First-principles data

Formula	Case	Method	Remark	Transition-state energy relative to that on the clean surface, both referenced to the gas phase [eV]
reaction AlH3(N(CH3)3)* → AlH2(N(CH3)3)* + H* on Mo(110) precovered with 2.9 (CH3)3CN per nm²	surface cell area 1.75 nm²	r2SCAN+rVV10//rev-vdW-DF2	the same calculation in rev-vdW-DF2 missed its lab check on clean surfaces' barriers; the clean surface's cell may differ in width	1.00